DFT results

| crystal | symmetry | case | method | remark | result |
|---|---|---|---|---|---|
| ordered Si1.5Ge1.5N4 | Cc, No. 9 | - | DFT-PBEsol | - | average volume per atom 11 Å³/atom |
| GaInAg2Te4 | Aem2, No. 39 | - | SevenNet-l3i5 (machine-learned potential) | - | average volume per atom 34 Å³/atom |
| CoRhMn2 | Fm-3m, No. 225 | - | SevenNet-0 (machine-learned potential) | - | speed of sound (longitudinal, polycrystalline) 5.963 km/s; shear sound speed (polycrystalline) 2.759 km/s; elastic Debye temperature θD 390.9 K |
| AlGaLu2O6 | Cm, No. 8 | - | HSEsol | - | calculated band gap Eg 5.0 eV |
| CsRbVF5 | Cmcm | - | PBE+U | - | formation energy from the elements -3.1 eV atom⁻¹ |
| In5PNSb3 | R3m, No. 160 | - | DFT-PBEsol | - | DOS near EF (about ±0.2 eV) 0.194 states/eV per atom |
| Hf6CN5 | C2/m, No. 12 | uniaxial strain ∥ [100]: +1.6% | PET-OMAD-S (machine-learned potential) | - | average volume per atom 12 Å³/atom |
| ordered In0.5Ga0.5Te | I4/mcm, No. 140 | (001) biaxial strain, ε = +2.4% | DFT-r2SCAN | - | total energy per atom referenced to zero strain 4.578 meV/atom; average in-plane stress (tensile positive) 1.010 GPa |
| NdOBr | P4/nmm, No. 129 | - | DFT-r2SCAN | not the ground state | net spin moment 1.0 Bohr magnetons per atom |
| Heusler Zn2AgAu | - | (001) biaxial strain, ε∥ = +2.4%, ε⊥ = 0 | DFT-PBE | - | wavenumber of the lowest-lying optical phonon at the Brillouin zone centre (negative if imaginary) 86.55 cm-1 |
| TiZr2S6 | P-3m1, No. 164 | - | DFT-PBEsol | doubtful: it includes the strain energy of another functional's geometry | formation energy from the elements -1.2 eV atom⁻¹ |
| BiSnCuIn | P3m1, No. 156 | - | DFT-r2SCAN | - | formation energy from the elements 0.1 eV atom⁻¹ |
| SnSi5Ge6 | C2, No. 5 | (010) biaxial strain, ε = -2% | DFT-PBEsol | without LO-TO splitting | highest Γ-point phonon frequency 412 cm-1 |
| Nb5Si3 | I4/mcm | +3% biaxial strain in the (001) plane | SCAN | - | DOS near EF (about ±0.4 eV) 0.411 states/eV per atom |
| ordered Sn0.5Ge0.5Se | - | two-dimensional (2D) nanosheet, +3% in-plane biaxial strain | rev-vdW-DF2 | - | electron affinity (EA) 4.1 eV |
| ZrSiO4 | P-4m2, No. 115 | - | DFT-PBEsol | - | directionally averaged hole effective mass (harmonic mean) 1.888 mₑ |
| ordered Sc0.5Al0.5N | P3m1, No. 156 | -3.6% strain along [11-20], no Poisson relaxation | DFT-PBEsol | - | wavenumber of the lowest-lying optical phonon at the Brillouin zone centre (negative if imaginary) 194.4 cm-1; orientationally averaged electronic relative permittivity εr,∞ 5.923; static refractive index n(0) averaged over directions 2.434 |
| Bi | P4/nmm, No. 129 | - | DFT-r2SCAN | doubtful | DOS near EF (about ±0.4 eV) 0.563 states/eV per atom |
| GaSc2Y2N5 | Cm, No. 8 | - | PET-OMat-S (machine-learned potential) | - | wavenumber of the lowest-lying optical phonon at the Brillouin zone centre (negative if imaginary) -172.9 cm-1 |
| In4TeSeS2 | Fmm2 | - | DFT-r2SCAN | doubtful: the gap is so narrow that the bands may be inverted | directionally averaged hole effective mass (harmonic mean) 0.415 mₑ |
| Hf3S5Se | - | two-dimensional (2D) nanosheet | DFT-PBEsol | - | length of lattice vector a 6.250 Å; ⟨dNN⟩ 2.539 Å; thickness d from the bottommost to the topmost atom 3.059 Å; min. Se–1NN distance 2.661 Å; distance from selenium to the furthest atom in its first coordination sphere 2.661 Å |
| Zr3Si5C8 | P-4, No. 81 | - | DFT-r2SCAN | - | conduction-band effective mass 0.50 mₑ |
| Sn2Ag3Cu3 | P4mm, No. 99 | at p = 10 GPa | rev-vdW-DF2 | - | calculated band gap Eg 0.0 eV |
| Ca2Rb2AsSb | P4mm, No. 99 | (001) biaxial strain, ε = +1% | PBEsol+D3(BJ) | - | average volume per atom 35 Å³/atom |
| L12 AgAu3 | Pm-3m | +0.5% biaxial strain in the (001) plane | EAM (force field) | - | total energy per atom referenced to zero strain 0.230 meV/atom; average in-plane stress (tensile positive) 0.431 GPa |
| Cd2ZnSeTe2 | P3m1 | +0.8% biaxial strain in the (10-10) plane | DFT-PBEsol | - | average volume per atom 30 Å³/atom |
| Cd5SeTe4 | I4/mmm | - | rev-vdW-DF2 | - | DOS near EF (about ±0.2 eV) 0.465 states/eV per atom; isotropic shear modulus μ (Hill approximation) 22.39 GPa; VRH Young's modulus 58.61 GPa; C11 79.75 GPa; C12 44.87 GPa; C13 30.45 GPa |
| PtSSe | - | sheet | DFT-PBE | - | length of lattice vector a 3.654 Å; unit-cell parameter b 6.333 Å; ⟨dNN⟩ 2.440 Å; thickness d from the bottommost to the topmost atom 2.635 Å; min. Pt–1NN distance 2.405 Å; distance from platinum to the furthest atom in its first coordination sphere 2.522 Å |
| ordered Ge0.625Si0.375 | Cm, No. 8 | uniaxial strain ∥ [010]: -3% | B3LYP | doubtful: it includes the strain energy of another functional's geometry | total energy per atom referenced to zero strain 13.23 meV/atom |
| ZrHf7Si8 | Pmmm | - | rSCAN | - | calculated band gap Eg 0.0 eV |
| Ga3AsSb2 | Imm2 | - | DFT-PBE | - | formation energy from the elements -0.2 eV atom⁻¹ |
| WVS2Se2 | P3m1 | - | DFT-PBE | - | DOS near EF (about ±0.2 eV) 0.249 states/eV per atom; spin polarization near the Fermi level -42.48 %; highest spin magnetic moment among all atomic sites 1.000 μB |